Crystal, Case, Theory, Remark, Hf 4f7/2 binding energy shift relative to Hf bonded to 4 N in gas-phase Hf(NMe2)4 [eV], Initial-state part of the Hf 4f7/2 shift (relative to Hf bonded to 4 N in gaseous Hf(NMe2)4) [eV], Final-state (screening) part of the Hf 4f7/2 shift (relative to Hf bonded to 4 N in gaseous Hf(NMe2)4) [eV]
amorphous HfO2 with 6.7 OH per nm², "Hf atom (in C6H18HfN3; bonded to 3 N, and to 2 O of the surface) of the adsorbed product of the step O-H* + Hf(NMe2)4 → O-Hf(NMe2)3* + HNMe2, coverage 0.84 per nm²", r²SCAN ΔSCF on r²SCAN+rVV10 geometries, "not checked against measurements; one small patch, and a learned potential made the glass; the product may have lower forms; less sure for a transition metal in a compound", -0.21, 0.54, -0.75